Simulation summary

With optB88-vdW//rev-vdW-DF2, we obtain for the reaction CH3CH2I* → CH2CH2I* + H* on Ir(111) precovered with 7.8 Cl per nm² (1.03 nm² cell) (remark: the same calculation in rev-vdW-DF2 missed its lab check on clean surfaces' barriers; the barrier may be too high, as the path starts above the reactants' lowest state; the layer rearranges into a higher form than its reference, and a lower one may exist; the search may have missed a lower arrangement of the layer) an activation energy (E_a) relative to the adsorbed reactant state of 1.29 eV, a reverse activation energy relative to the separately adsorbed products of 0.26 eV, an apparent activation energy relative to the gas-phase reactant of 0.76 eV and a ΔΔE_TS (covered − clean, each vs. gas phase) of 1.65 eV. Calculations on H loss from cyclo[C(CH2CH3)CH2CH2CH2CH]* to the surface, giving cyclo[C(CH2CH3)CH2CH2CHCH]* + H*, on Rh(100) with r²SCAN+rVV10//rev-vdW-DF2 (remark: the same calculation in rev-vdW-DF2 missed its lab check) yield an activation energy (E_a) relative to the adsorbed reactant state of 0.28 eV and an apparent activation energy relative to the gas-phase reactant of -1.76 eV. Calculations on the reaction Mo(PhMe)2* → Mo(cyclo[C(CH2)CHCHCHCHCH])(PhMe)* + H* on Mo(110) precovered with 9.1 H per nm² (1.75 nm² cell) with rev-vdW-DF2 (remark: this method missed its lab check on clean surfaces' barriers) yield an activation energy (E_a) relative to the adsorbed reactant state of 0.27 eV and a ΔΔE_TS (covered − clean, each vs. gas phase) of 0.18 eV.